DFT results

Compound  Method  Remark  Result
MoTe<sub>2</sub> monolayer contacted by Tl(10-10)  r²SCAN+rVV10  -  unrelaxed work of adhesion 0.414 J m-2; interfacial spacing 3.17 Å; contact work function 3.67 eV; change in E<sub>vac</sub> after adding the 2D layer 0.383 eV
monolayer GeS on NbS2  r²SCAN+rVV10  -  unrelaxed work of adhesion 0.374 J m-2; interfacial spacing 2.99 Å; contact work function 6.26 eV; change in E<sub>vac</sub> after adding the 2D layer -0.877 eV
SnSe monolayer contacted by VN(100)  r²SCAN+rVV10  -  unrelaxed work of adhesion 0.623 J m-2; interfacial spacing 2.98 Å; contact work function 3.81 eV; change in E<sub>vac</sub> after adding the 2D layer 0.0484 eV
ZrNCl monolayer contacted by ZrN(100)  r²SCAN+rVV10  -  unrelaxed work of adhesion 1.34 J m-2; interfacial spacing 2.77 Å; contact work function 2.14 eV; change in E<sub>vac</sub> after adding the 2D layer 2.36 eV
monolayer WSe2 on 1T-TaSe2  r²SCAN+rVV10  -  unrelaxed work of adhesion 0.301 J m-2; interfacial spacing 3.43 Å; contact work function 4.84 eV
MoTe<sub>2</sub> monolayer contacted by HfSiS  r²SCAN+rVV10  -  unrelaxed work of adhesion 0.307 J m-2; interfacial spacing 3.51 Å; contact work function 4.73 eV; change in E<sub>vac</sub> after adding the 2D layer -0.0175 eV
ZrNCl monolayer contacted by Sc(0001)  r²SCAN+rVV10  the sheet didn't stay whole  unrelaxed work of adhesion 1.93 J m-2; interfacial spacing 2.30 Å; contact work function 3.68 eV; change in E<sub>vac</sub> after adding the 2D layer 0.602 eV
monolayer SnSe on VS2  r²SCAN+rVV10  -  unrelaxed work of adhesion 0.418 J m-2; interfacial spacing 3.12 Å; contact work function 5.68 eV; change in E<sub>vac</sub> after adding the 2D layer -0.812 eV